At the r2SCAN+rVV10 level, the reaction O-H* + Ru(tmm)(CO)3 → O-Ru(CO)3(tmm·H)* (Ru(tmm)(CO)3 = tricarbonyl(trimethylenemethane)ruthenium) at a full inhibitor layer of (dimethylamino)dimethyl(3,3,3-trifluoropropyl)silane (bound by SiMe2(C2H4CF3)(NMe2) + H* → SiC5H10F3* + C2H7N; 0.7 per nm²) on amorphous SiO2 with a methylated surface, used as a model of SiOCH, having 2.8 Si-CH3 and 1.4 OH per square nanometer (slab cell with a surface area of 1.45 nm²) (remark: an unconfirmed saddle; one patch of a glass that a learned potential made; the slab may have a lower form) shows a transition-state Bader charge of the reacting O atom of -1.42 e, a transition-state Bader charge of the reacting H atom of 0.50 e, a transition-state Bader charge of the reacting Ru atom of 1.02 e and a transition-state Bader charge of the reacting C atom of -0.18 e.